Computed values

An O atom (bonded to 3 Ga and 1 Zn; to 2 Ga and 1 Zn without the defect; 3.05 Å from the defect) at an O vacancy (charge 0; the missing O was bonded to 2 Ga and 1 Zn; nearest metals Ga at 1.4 Å, Zn at 1.7 Å, Ga at 1.8 Å, Zn at 3.3 Å and Ga at 3.5 Å) in amorphous gallium zinc oxide with an atomic Ga:Zn ratio of 2:1 was studied in LAK on r2SCAN geometries (remark: such values missed their lab check; a learned potential made the glass), where its ¹⁷O quadrupolar coupling constant C_Q equals 2.31 MHz. Within HSE06 on r2SCAN geometries, a Zn atom (neighbours O at 1.90, 1.90, 2.10 and 2.19 Å; nearest metal Zn at 3.05 Å; 4.84 Å from the defect) at an O vacancy holding one H (charge 0; as H on metal; the missing O was bonded to 1 Ga and 3 Zn; nearest metals Zn at 1.8 Å, Zn at 1.9 Å, Ga at 1.9 Å, Ga at 2.9 Å and Zn at 3.0 Å) in amorphous gallium zinc oxide with an atomic Ga:Zn ratio of 1:1 (remark: not checked against measurements; a learned potential made the glass; it may ionize in a larger cell; the isotropic part lacks core polarization; this form is never the stable one in HSE06) is found to have a ⁶⁷Zn isotropic hf coupling of 30.7 MHz, a smallest-magnitude principal value of the ⁶⁷Zn hyperfine tensor of 29.9 MHz, a principal value of A(⁶⁷Zn) with the second-largest magnitude of 30.3 MHz and a ⁶⁷Zn hyperfine principal value (largest in magnitude) of 31.9 MHz. A pair made of interstitial O and Hf replacing Zr in monoclinic zirconium dioxide (P2_1/c, No. 14) (charge +1, spin 1/2, about C1 symmetry, nucleus: Zr with 8 O at 2.07 to 2.58 Å, 2.58 Å from the atom with the most spin) was studied in PBEsol on HSE06 geometries (remark: this charge is never the stable one), where its ⁹¹Zr quadrupole coupling constant CQ equals -25.5 MHz and its net spin within the atom's Voronoi cell equals -0.003 electrons. Within DFT-PBEsol, Pd diffusion along the (10-12)[1-210] symmetric tilt grain boundary in hcp Ru (remark: the same calculation in r2SCAN missed its lab check) is found to have an energy change on segregation from the lowest-energy site in bulk Ru (negative if energetically favourable) of -0.30 eV.